DFT results

We ran r2SCAN on AgF6InSr (space group P42nm, tetragonal) and found that its electron DOS mass m_de is 0.55 m₀, its effective density of states for electrons at room temperature is 1e+19 cm^-3, its energy separation to the next conduction band is 1.17 eV, its m_h* is 5.6 m₀, its m_dh* is 24 m₀ and its hole effective density of states (Nv) at room temperature is 2.9e+21 cm^-3.
We ran r2SCAN on Ba2F2O2 (space group P21/c, monoclinic) and found that its electron DOS mass m_de is 1.8 m₀, its effective density of states for electrons at room temperature is 6.1e+19 cm^-3, its energy separation to the next conduction band is 0.28 eV, its m_h* is 4.4 m₀, its m_dh* is 6.2 m₀ and its hole effective density of states (Nv) at room temperature is 3.9e+20 cm^-3.
When CsGaMo2O8 (space group P-3m1) is calculated with r2SCAN, the electron DOS mass m_de is 8.2 m₀, the effective density of states for electrons at room temperature is 5.9e+20 cm^-3, the energy separation to the next conduction band is 0.09 eV, the m_h* is 4.1 m₀, the m_dh* is 6.7 m₀ and the hole effective density of states (Nv) at room temperature is 4.4e+20 cm^-3.
We ran r2SCAN on AsAuO4Pb (space group P2/c, monoclinic) and found that its electron DOS mass m_de is 0.79 m₀, its effective density of states for electrons at room temperature is 1.8e+19 cm^-3, its energy separation to the next conduction band is 0.53 eV, its m_h* is 0.56 m₀, its m_dh* is 1.4 m₀ and its hole effective density of states (Nv) at room temperature is 4.1e+19 cm^-3.
We ran r2SCAN+rVV10 on Rb2Sc2Se6U (space group C2/m, monoclinic) and found that its electron DOS mass m_de is 10 m₀, its effective density of states for electrons at room temperature is 8.2e+20 cm^-3, its splitting between the lowest CB and the next like-spin CB is 0.13 eV, its m_h* is 6.0 m₀, its m_dh* is 5.1 m₀ and its hole effective density of states (Nv) at room temperature is 2.9e+20 cm^-3.
We ran r2SCAN on O12OsY6 (space group R-3, rhombohedral) and found that its electron DOS mass m_de is 5.3 m₀, its effective density of states for electrons at room temperature is 3e+20 cm^-3, its splitting between the lowest CB and the next like-spin CB is 0.59 eV, its m_dh* is 16 m₀, its hole effective density of states (Nv) at room temperature is 1.5e+21 cm^-3 and its energy separation to the next valence band of the same spin is 0.08 eV.
When CaSc2HfS6 (space group R3) is calculated with r2SCAN, the electron DOS mass m_de is 9.6 m₀, the effective density of states for electrons at room temperature is 7.4e+20 cm^-3, the energy separation to the next conduction band is 0.02 eV, the m_h* is 0.82 m₀, the m_dh* is 0.82 m₀ and the hole effective density of states (Nv) at room temperature is 1.9e+19 cm^-3.
When Br3GeRb (space group R3m, rhombohedral) is calculated with r2SCAN+rVV10, the electron DOS mass m_de is 0.30 m₀, the effective density of states for electrons at room temperature is 4.1e+18 cm^-3, the energy separation to the next conduction band is 0.05 eV, the m_h* is 0.11 m₀, the m_dh* is 0.10 m₀ and the hole effective density of states (Nv) at room temperature is 8.2e+17 cm^-3.
When O6Se2Y (space group P21/c, monoclinic) is calculated with r2SCAN, the electron DOS mass m_de is 9.0 m₀, the effective density of states for electrons at room temperature is 6.7e+20 cm^-3, the splitting between the lowest CB and the next like-spin CB is 0.00 eV, the m_h* is 4.3 m₀, the m_dh* is 5.9 m₀ and the hole effective density of states (Nv) at room temperature is 3.6e+20 cm^-3.
When Br8Fe2Mg (space group C2/m, monoclinic) is calculated with r2SCAN+U+rVV10, the electron DOS mass m_de is 14 m₀, the effective density of states for electrons at room temperature is 1.3e+21 cm^-3, the splitting between the lowest CB and the next like-spin CB is 0.00 eV, the m_h* is 4.3 m₀, the m_dh* is 6.7 m₀ and the hole effective density of states (Nv) at room temperature is 4.4e+20 cm^-3.
We ran r2SCAN+rVV10 on CsLiS4Y2 (space group Cmcm, orthorhombic) and found that its electron DOS mass m_de is 0.71 m₀, its effective density of states for electrons at room temperature is 1.5e+19 cm^-3, its energy separation to the next conduction band is 0.03 eV, its m_h* is 1.5 m₀, its m_dh* is 3.0 m₀ and its hole effective density of states (Nv) at room temperature is 1.3e+20 cm^-3.
We ran r2SCAN+rVV10 on C8H11BF4N6O2 (space group P-1, triclinic) and found that its electron DOS mass m_de is 10 m₀, its effective density of states for electrons at room temperature is 8.4e+20 cm^-3, its energy separation to the next conduction band is 0.27 eV, its m_h* is 5.9 m₀, its m_dh* is 6.4 m₀ and its hole effective density of states (Nv) at room temperature is 4.1e+20 cm^-3.
When H6HgK2Pd (space group Fm-3m, cubic) is calculated with r2SCAN, the electron DOS mass m_de is 4.7 m₀, the effective density of states for electrons at room temperature is 2.6e+20 cm^-3, the energy separation to the next conduction band is 0.00 eV, the m_h* is 0.16 m₀, the m_dh* is 0.49 m₀ and the hole effective density of states (Nv) at room temperature is 8.7e+18 cm^-3.
When Sr2(O2)F2 (space group C2/m) is calculated with r2SCAN, the electron DOS mass m_de is 2.6 m₀, the effective density of states for electrons at room temperature is 1e+20 cm^-3, the energy separation to the next conduction band is 1.39 eV, the m_h* is 3.1 m₀, the m_dh* is 5.5 m₀ and the hole effective density of states (Nv) at room temperature is 3.2e+20 cm^-3.
We ran r2SCAN+rVV10 on Al2K2PuSb4 (space group C2/m, monoclinic) and found that its electron DOS mass m_de is 2.6 m₀, its effective density of states for electrons at room temperature is 1e+20 cm^-3, its splitting between the lowest CB and the next like-spin CB is 0.19 eV, its m_h* is 1.2 m₀, its m_dh* is 5.2 m₀ and its hole effective density of states (Nv) at room temperature is 3e+20 cm^-3.
We ran r2SCAN on ThOs4As12 (space group Im-3) and found that its electron DOS mass m_de is 4.2 m₀, its effective density of states for electrons at room temperature is 2.2e+20 cm^-3, its energy separation to the next conduction band is 0.08 eV, its m_h* is 0.35 m₀, its m_dh* is 0.35 m₀ and its hole effective density of states (Nv) at room temperature is 5.2e+18 cm^-3.